DFT results

At the r2SCAN+rVV10 level, a surface N atom (bonded to 2 H, and to C of the adsorbate; accepting an H bond from O; 0.3 Å below the adsorbate-free surface's top heavy atom) beside reacted MeCHO (turned into C2H6NO (with NH2 from the slab, on Si)) on amorphous Si2N2O with 1.7 NH2, 3.4 OH and 3.4 NH per nm² (θ = 0.85 nm⁻²) (remark: one small patch, and a learned potential made the glass; the surface is metastable, as it has a lower form; other products may be lower) shows a distance from N to its nearest bonded H neighbour of 1.01 Å, a longest N-H bond distance of 1.02 Å, a N–C bond length to the adsorbate of 1.45 Å and a H···A distance as acceptor A in O–H···A of 1.74 Å.
According to TASK on r2SCAN geometries, As-substituted 4H-SiC (P63mc, 6.25% of Si atoms replaced, dopant density 3.0×10²¹ cm⁻³) (neutral dopant in a periodic supercell, quasi-cubic site with 4 C neighbors, undoped r2SCAN lattice parameters, 3m site symmetry, without SOC) (remark: not checked against measurements; another form is close in energy, and other methods may prefer it) has a number of conduction-band electrons per donor of 1.
At the transition-state theory on CCSD(T)//PBE0-D3(BJ) level, the gas-phase reaction PtCp2 + H2O → PtCp(OH) + CpH (remark: not checked against measurements; the saddle lies below the separated products; the barrier from the reactants' complex may be much higher) shows a log10(k_obs/s⁻¹) under pseudo-first-order conditions, 100 Pa co-reactant, 200 °C of -5.4, a log10(k_obs/s⁻¹) under pseudo-first-order conditions, 100 Pa co-reactant, 300 °C of -4.1 and a log10(k_obs/s⁻¹) under pseudo-first-order conditions, 100 Pa co-reactant, 400 °C of -3.1.
According to HSE06-D3(BJ)//r2SCAN+rVV10, the etch step CH3F(g) → CH3 (on 1 O) + F (on 1 Al) (CH3F breaking its C-F bond) on bare alpha-Al2O3(0001) (cell area 1.37 nm²) (remark: not checked against measurements) has an intrinsic activation energy (relative to the adsorbed reactant) of 1.34 eV, a transition-state energy relative to the separated reactants of 0.35 eV and a barrier height for the reverse reaction of 2.23 eV.